DFT results

Task: estimate the HSE06 (partly with r²SCAN force constants) + T-matrix and Boltzmann transport result for F on As's site in cubic BAs (F-43m) (neutral, F relaxed off the site) (remark: the same calculation in r2SCAN missed its lab check; from a small supercell, whose images affect the defect strongly).
Answer: defect concentration at which κ_latt(300 K) is 10% below its defect-free value 2.7e+17 per cm³ and defect concentration at which κ_latt(300 K) is 50% below its defect-free value 2.7e+18 per cm³

Q: What does one-shot HSE06 on r²SCAN+rVV10 orbitals and geometries give for a freestanding (110)-oriented film of rocksalt MgO (Fm-3m, 10 cation layers thick) (2×2 surface unit cell, area 50 Å², HCl adsorbed on both sides, 2 on each) (remark: not checked against measurements)?
A: The E_surf (mean of both faces, relative to the crystal and free HCl at 0 K) is 0.53 J/m², the energy relative to the bulk rock salt (Fm-3m) phase and free HCl at 0 K is 81.3 meV per cation and the adsorption energy per HCl relative to the bare film (negative if favorable) is -2.916 eV.

Task: estimate the RPBE//rev-vdW-DF2 result for the reaction NiCp(NO)(g) + 2 SiH3N(CH3)2(g) → NiSi2(s) + CpH(g) + 2 CH3NCH2(g) + 7/2 H2(g) + NO(g) (remark: this method missed its lab check, putting depositions too far uphill).
Answer: electronic energy of reaction 2.42 eV, Gibbs reaction energy at 200 °C, all gases at 1 bar each -0.76 eV, Gibbs reaction energy at 300 °C, all gases at 1 bar each -1.33 eV and Gibbs reaction energy at 400 °C, all gases at 1 bar each -1.90 eV

Task: estimate the r2SCAN meta-GGA result for a substitutional chlorine impurity (Cl_O) in an amorphous oxide of In and Zn in the atomic ratio 1:3 (former O site (originally 3 × Zn at 1.98/2.03/2.04 Å, 1 × In at 2.06 Å), EF at CB edge, vs. 1/2 Cl2 and 1/2 O2) (remark: a learned potential made the glass; not checked against measurements; one site in one model).
Answer: defect formation energy, q = +1 1.37 eV

Task: estimate the r2SCAN meta-GGA result for Al substituting for Ru at the Σ7 (321)[-111] symmetric tilt grain boundary in CsCl-type RuAl (substituting for Ru 1.4 Å from the boundary plane, one antisite atom per 1.00 nm²) (remark: not checked against measurements).
Answer: E_seg relative to a substitutional site in bulk RuAl (negative if bound) -0.58 eV

Q: What does PBE0-D3(BJ)//ωB97X-D3(BJ) give for the gas-phase silylation TaF5 + SiH2Cl2 → Ta(SiHCl2)F4 + HF (remark: not checked against measurements; the saddle lies below the separated products)?
A: The Δ‡H at 298 K (singlet PES, referenced to separated reactants) is 158.0 kJ/mol.

Q: What does G0W0@r²SCAN + r²SCAN relaxation energies give for interstitial As in quartz (silicon dioxide) (P3_221) (remark: a lower state may be missing; the host's gap may be too narrow; not converged with the cell's size; not checked against measurements)?
A: The (0/−) defect level above the top of the valence band is 6.85 eV and the (−/2−) defect level above the top of the valence band is 8.60 eV.

Task: estimate the r²SCAN+rVV10 result for a freestanding (100)-oriented monoclinic Hf0.5Zr0.5O2 (P21/c) thin film with a thickness of 6 cation layers (alternately stacked Hf and Zr planes, 2 F replacing one O at a coverage of 1 substitution(s) per 27 Å² cell on each face) (remark: not checked against measurements).
Answer: mean bond length of F bound to 1 cation (at the face with the lower vacuum level) 1.91 Å, mean Bader charge of F bound to 1 cation (at the face with the lower vacuum level) -0.69 e, mean cation–F bond length for 2-coordinate F on the lower-vacuum-level side 2.10 angstrom, mean Bader partial charge of F with cation coordination number 2 at the lower-vacuum-level termination -0.74 e, mean cation–O bond length for 2-coordinate O on the lower-vacuum-level side 1.96 angstrom and mean Bader partial charge of O with cation coordination number 2 at the lower-vacuum-level termination -1.18 e

Q: What does RPBE-D3//r²SCAN+rVV10 give for atomic O adsorbed on hydroxylated wurtzite ZnO(0001), with 5.6 bridging OH per nm² (adsorbate density 0.92 nm^-2) (remark: not checked against measurements; the slab has an unscreened polarization field; a bond of the surface opens)?
A: The adsorption energy, defined as E(adsorbate/surface) − E(surface) − E(free adsorbate) is -2.47 eV and the binding energy relative to ½ O2 (negative = more stable than ½ O2) is 0.43 eV.

Q: What does LAK on r²SCAN geometries give for an O atom (bonded to 1 In and 2 Ga at 1.86 to 2.11 Å) in amorphous In-Ga-Zn oxide (In:Ga:Zn = 2:2:1) (defect-free, quenched sample 5) (remark: such values missed their lab check; a learned potential made the glass)?
A: The C_Q (e²qQ/h) of ¹⁷O is 4.09 MHz.

Q: What does RPBE on PBEsol geometries give for substitutional V (Mo site) at the 1/2⟨111⟩ dislocation of edge character in molybdenum (Im-3m) (dislocation with b = 1/2⟨111⟩ lying along ⟨112⟩ in the (110) slip plane, defect–image distance 7.7 Å along the line) (remark: the same calculation in r2SCAN missed its lab check in other metals)?
A: The defect–dislocation interaction energy, with attraction counted as positive is 0.25 eV.

Task: estimate the rev-vdW-DF2//r²SCAN+rVV10 result for the reaction O-H* + Hf(NMe2)4 → O-Hf(NMe2)3* + HNMe2 (Hf(NMe2)4 = tetrakis(dimethylamido)hafnium) at a full inhibitor layer of (dimethylamino)trimethylsilane (bound by SiMe3(NMe2) + H* → SiC3H9* + C2H7N; 2.5 per nm²) on a-HfO2 with an OH site density of 6.7 sites/nm² (1.19 nm² supercell) (remark: not checked against measurements; a surface atom is drawn up, over an unknown barrier; one patch of a glass that a learned potential made).
Answer: reaction energy to the adsorbed products, relative to the separated reactants -0.24 eV and overall reaction energy, separated reactants to separated products -0.01 eV